decomposition step of surface-bound cyclic C(CHO)CHCHCHCH to cyclic C(CO)CHCHCHCH plus adsorbed H on Rh(100) by rev-vdW-DF2 => dTS(C-H), breaking bond 1.58 Å, modulus of the imaginary harmonic frequency of the transition structure on a rigid slab 743 cm^-1, q_ads(TS), net Bader charge -0.55 e, ΔE_ZPE‡ for the forward reaction -0.17 eV
Ti₃AlC(001)/a-HfO₂/Ti₃AlC(001) stack, C atom (bonded to 6 Ti at 2.08 to 2.13 Å; 3.0 Å from the defect's centre; 2.0 Å into the electrode from the electrode's outer plane) at interstitial O (4.0 Å into the electrode from the electrode's outer plane) in a stack by PBEsol ΔSCF on r²SCAN geometries (remark: atoms' shifts narrowly missed their lab check; one small model of the interface; the stack's own moments are left out) => C 1s BE (vs. EF, calibrated to one measured line) 282.51 eV, EB(C 1s) − mean EB(C 1s, defect-free electrode interior) 0.06 eV, initial-state contribution to the C 1s core-level shift relative to the mean line position inside the electrode without the defect 0.08 eV, C 1s final-state shift vs. the mean peak position in the electrode interior in the absence of the defect -0.02 eV
Zn_6 cluster on low-cristobalite SiO₂(101) with 4.9 single silanol groups per square nanometre, lowest form found, unreacted with the surface by rev-vdW-DF2 (remark: the same calculation in r2SCAN+rVV10 missed its lab check; a larger cell may hold a lower, longer shape) => dissociation energy for loss of one atom as an isolated adatom 0.23 eV
C diffusion along the coincidence interface of Mo(110) with Ru(0001), matched at 15:16 surface cells, rotated by 24.7°, Ru strained by 3% and 0.9% by RPBE (remark: the same calculation in r2SCAN missed its lab check; an idealized interface) => activation enthalpy of diffusion in the [1̄11] direction, including any defect formation enthalpy 1.60 eV, activation enthalpy of diffusion in the [11̄2] direction, including any defect formation enthalpy 1.60 eV, activation energy in the easiest direction minus the bulk value 0.36 eV, Ea,gb(min) − Ea,bulk + ΔE_seg -0.71 eV